Calculated properties

With r²SCAN, we obtain for diffusion of the Cr(Ni)-V(Ni) complex in MnP-type nickel monosilicide (path: the lowest for long-range travel along one line) (remark: not checked against measurements) a migration barrier of 2.38 eV.
With PBE0-D3(BJ) on r2SCAN+rVV10 geometries, we obtain for the reaction B-N + NH3 → B-NH2 + H-N of one molecule with one B-N bond in amorphous BN with sp² bonding (one bond chosen as representative, 1.47 Å long, coordination 3 N at the attacked B and 3 B at the leaving N, angles to the bond at that N 110° and 122°) (remark: barely checked against measurements; the glass is a bond-switching model; probably about 0.2 eV too low, to judge by coupled cluster on molecules; the attacked bond doesn't fully break) a transition-state energy relative to the gas-phase molecule and pristine glass of 1.40 eV.